Simulation summary

* C(C)CHCHC(CC)CHCH ring adsorbed on Ru(0001): rev-vdW-DF2 shortest bond from adsorbate C to surface Ru 2.01 Å, longest C-C bond length within the adsorbate 1.48 Å